| formula | symmetry | system | method | remark | ω_max(Γ) [cm^-1] |
|---|---|---|---|---|---|
| LaPtSi (lanthanum platinum silicide) | I4₁md, #109 | -1.5% equibiaxial strain in (001) | PET-OMat-S (machine-learned potential) | without LO-TO splitting | 318 |
| Cd3STe2 | Imm2 | -3% biaxial strain in the (001) plane, other dimensions held | r²SCAN | without LO-TO splitting | 284 |
| CdHgMg₂S₂Se₂ | Pmm2, #25 | +3% equibiaxial strain in (010) | r²SCAN | without LO-TO splitting | 303 |
| CaGe | Cmcm | +1.5% biaxial strain in the (001) plane | MACE-MPA-0 (machine-learned potential) | without LO-TO splitting | 201 |
| CdMg₂S₂Se₄Zn₃ | P1, #1 | - | GGA-PBEsol | without LO-TO splitting | 346 |
| AsGa₂In₃Sb₄ | R3m, #160 | in the In₃Al₂AsSb₄ lattice | r²SCAN | without LO-TO splitting | 240 |
| CdZn₃Te₄ (cadmium zinc telluride) | Pm, #6 | - | GGA-PBEsol | without LO-TO splitting | 186 |
| AsGeNb | I4mm, #107 | - | GGA-PBEsol | without LO-TO splitting | 233 |
| HgK₂Se₄Si | I4̄2m, #121 | - | PET-MAD-S 1.6 (machine-learned potential) | without LO-TO splitting | 394 |
| chalcopyrite CuBSe2 | I-42d | -1.5% uniaxial strain along [110] | r²SCAN | without LO-TO splitting | 587 |
| antiperovskite CNi₃Zn | - | +1.6% equibiaxial strain in (001) | r²SCAN | without LO-TO splitting | 652 |
| Pt-Cu-Al compound PtCu₃Al₄ | P4/mmm, #123 | - | HSE | without LO-TO splitting | 367 |
| VNbW2C2 | Pm | - | GGA-PBEsol | without LO-TO splitting | 728 |
| Ta-Au compound Ta₄Au | I4/m, #87 | -1% equibiaxial strain in (110) | PET-OMAD-S (machine-learned potential) | without LO-TO splitting | 171 |
| Ga₅InP₅Sb | P3m1, #156 | +1.2% equibiaxial strain in (0001) | SevenNet-0 (machine-learned potential) | without LO-TO splitting | 336 |
| BInSb₂ | P4̄m2, #115 | [100] axis strained by +2%, remaining dimensions unchanged | r²SCAN | without LO-TO splitting | 489 |
| HfIr | P4/mmm | on the lattice of NbIr | vdW-DF3-opt1 | without LO-TO splitting | 163 |
| Ca₅Se₄Te | I4/m, #87 | -1% equibiaxial strain in (001) | r²SCAN | without LO-TO splitting | 229 |
| Al₄Ba₂Ga₃InLa₂ | I4mm, #107 | - | PET-OMat-S (machine-learned potential) | without LO-TO splitting | 259 |
| Cs₂ZrCl₆ (cesium zirconium chloride) | P3̄m1, #164 | uniaxial [11̄00] strain of +1.5% | HSE12+SOC | without LO-TO splitting | 323 |
| Rh-Mn-Al compound Rh₂MnAl | P4/mmm, #123 | - | MACE-MPA-0 (machine-learned potential) | without LO-TO splitting | 297 |
| delafossite CuO₂Sc | R3̄m, #166 | uniaxial [0001] strain of -3.6% | GGA-PBEsol | without LO-TO splitting | 736 |
| TiW2Al2 | P4/mbm | - | GGA-PBEsol | without LO-TO splitting | 516 |
| Zr-Nb-W compound ZrNbW₄ | F4̄3m, #216 | - | PET-OMAD-S (machine-learned potential) | without LO-TO splitting | 278 |